Simulation summary

O-site vacancy in a low-density amorphous InGaZnO₄ model (5.53 g/cm³), average for O sites with 1 In, 2 Ga and 1 Zn nearest neighbors by DFT (r2SCAN) (remark: a learned potential made the glass; not checked against measurements) -> energy relative to the average O site (charge +2) -0.11 eV